Q: What does BEEF-vdW give for Cu$_{3}$NbMg$_{2}$ (P4/mmm)?
A: The atomic volume is 16 Å³/atom.

Task: estimate the DFT (PBEsol) result for GaAlCdSe$_{3}$Te (P1) (+3% biaxial strain parallel to (100)).
Answer: static dielectric constant 11

Task: estimate the RPA@r2SCAN result for SbRhF6 (R-3).
Answer: ΔE$_{f}$ -1.9 eV per atom

Task: estimate the DFT-LDA result for WNb (Fd$\bar{3}$m).
Answer: atomic volume 16 Å³/atom

Task: estimate the HSE06 hybrid DFT result for YAgMgCa (F$\bar{4}$3m) (ε = +3.6% along [110], all other strain components zero).
Answer: softest optical mode frequency at q = 0 (negative if unstable) 50.33 1/cm

Task: estimate the WC result for Ga$_{2}$Pd$_{2}$MgCa (P$\bar{3}$m1) (remark: doubtful: it includes the strain energy of another functional's geometry).
Answer: ΔE$_{f}$ -0.7 eV per atom

Q: What does r2SCAN meta-GGA give for AgYGaSn (Pmmm)?
A: The calculated E$_{g}$ is 0.0 eV.

Task: estimate the HSE06 hybrid DFT result for Ag$_{2}$Pt$_{3}$Ba (P6/mmm) (remark: without LO-TO splitting).
Answer: highest Γ-point phonon frequency 203 1/cm

Task: estimate the HSE06 hybrid DFT result for SnMoHf (I4mm).
Answer: ΔE$_{f}$ -0.2 eV per atom

Task: estimate the HSE12 result for C15 TiCo2 (Fd-3m).
Answer: density of states within about 0.2 eV of the Fermi energy 0.874 states/eV per atom

Q: What does DFT (PBEsol) give for Hf$_{2}$Ba$_{3}$O$_{7}$ (I4/mmm) (-1.5% biaxial strain parallel to (100))?
A: The atomic volume is 15 Å³/atom.

Q: What does TPSS give for Ga$_{2}$Ta$_{4}$CN (P$\bar{3}$m1) (keeping the Ta$_{4}$Al$_{2}$CN lattice)?
A: The density of states within about 0.2 eV of the Fermi energy is 0.313 states/eV per atom.

Task: estimate the HSE06 hybrid DFT result for MgZnTe2 (P-4m2).
Answer: ΔE$_{f}$ -0.8 eV per atom

Q: What does HSE06 hybrid DFT give for CdRb$_{2}$F$_{2}$Br$_{2}$ (I4/mmm) (remark: doubtful)?
A: The hole eff. mass (directional harmonic avg.) is 2.105 mₑ.

Q: What does PET-OMat-S (machine-learned potential) give for Pd$_{3}$NiCo$_{4}$Si$_{4}$ (I$\bar{4}$2m) (keeping the Pt$_{4}$NiPd$_{3}$Si$_{4}$ lattice) (remark: without LO-TO splitting)?
A: The highest Γ-point phonon frequency is 368 1/cm.

Q: What does HSE06 hybrid DFT give for YZrCu2In2 (P-6m2)?
A: The ΔE$_{f}$ is -0.4 eV per atom.